Simulation summary

Formula, Symmetry, Case, Theory, Remark, Surface energy [J/m2]
Mo3V3Si2, R32, "(10-10) surface, 5.8-Å-thick slab", PET-MAD-S 1.6 (machine-learned potential), -, 2.9
InNiY, P-62m, "(10-10) surface, 12.7-Å-thick slab", DFT (r2SCAN), -, 1.5
SnCu2Pd2, C2/m, "(010) surface, 8.0-Å-thick slab", MACE-MPA-0 (machine-learned potential), -, 1.1
Nb2Ti3, I4/mmm, "(001) surface, 7.3-Å-thick slab", DFT (PBEsol), -, 1.8
AlBN2, R3m, "(11-20) surface, 8.5-Å-thick slab", LAK, doubtful: it includes the strain energy of another functional's geometry, 1.3
CuIrZr, Cmcm, "(100) surface, 8.4-Å-thick slab", DFT (PBEsol), -, 2.2
SrAl, R-3m, "(11-20) surface, 8.9 Å film", DFT (LDA), doubtful: it includes the strain energy of another functional's geometry, 0.7
RuHf2Si2, C2/m, "(010) surface, 8.0-Å-thick slab", hybrid DFT (HSE06), doubtful: it includes the strain energy of another functional's geometry, 2.7
AgCd2GaSe4, Cm, "(010) surface, 8.4 Å film", r2SCAN+D4, doubtful: it includes the strain energy of another functional's geometry, 0.4
GaAl4AsSb4, R3m, "(11-20) surface, 8.6 Å film", vdW-DF3-opt2, doubtful: it includes the strain energy of another functional's geometry, 0.7
AlCaSi, I41md, "(100) surface, 4.2-Å-thick slab", DFT (LDA), doubtful: it includes the strain energy of another functional's geometry, 1.0
Cr2Sc2CSi2, C2/m, "(100) surface, 4.2-Å-thick slab", r2SCAN+SOC, doubtful: it includes the strain energy of another functional's geometry, 2.3
Zn3Mg2S4Te, R3m, "(11-20) surface, 7.9-Å-thick slab", N12, doubtful: it includes the strain energy of another functional's geometry, 0.2
GaIn4Hf2, P4/mbm, "(100) surface, 5.0-Å-thick slab", DFT (r2SCAN), -, 1.2
KFeAs, P4/nmm, "(100) surface, 5.8 Å film", MACE-MPA-0 (machine-learned potential), -, 0.3
CaAg2Se2, P-3m1, "(11-20) surface, 4.3 Å film", mBEEF, doubtful: it includes the strain energy of another functional's geometry, 0.4
Bi2O2Se, C2/c, "(100) surface, 16.5 Å film", DFT (r2SCAN), -, 0.2
AlRu3Sc2, Cmmm, "(010) surface, 6.6-Å-thick slab", PET-OMat-S (machine-learned potential), -, 1.7
In5P3Sb2, C2, "(100) surface, 14.5-Å-thick slab", PET-OMAD-S (machine-learned potential), -, 0.7
GaZn4Au, P4/mmm, "(110) surface, 7.3-Å-thick slab", DFT (r2SCAN), -, 0.5
Bi3TiBa, P63/mmc, "(10-10) surface, 13.0-Å-thick slab", DFT (PBEsol), -, 0.3
Ir4LaGe6, I-42m, "(001) surface, 13.4-Å-thick slab", DFT (LDA), doubtful: it includes the strain energy of another functional's geometry, 1.5
AgPdZrMg, F-43m, "(110) surface, 9.3-Å-thick slab", DFT (LDA), doubtful: it includes the strain energy of another functional's geometry, 1.5
Ni4CaSb2, P42/mnm, "(100) surface, 11.3-Å-thick slab", DFT (r2SCAN), -, 0.9